We ran PBEsol on orthorhombic Mg2GaPN4 in Pmn21, No. 31 and found that its E_f is -0.89 eV/atom. When a Br_i (q = 0) center in monoclinic RbVOBr4 in C2, No. 5 (28 atoms per supercell) is calculated with rVV10, the cell spin magnetic moment is 1 μB.